We ran HSE06 on Sr2Ca3V3O13 (P-6) and found that its calculated least direct gap is 3.79 eV and its calculated band gap with spin-orbit coupling is 3.77 eV.

We ran RPBE on GaBi (P-3m1) (remark: on (10−11)) and found that its potential of zero charge in RPBE is -1.03 V and its double layer's capacitance in RPBE is 14.9 μF/cm².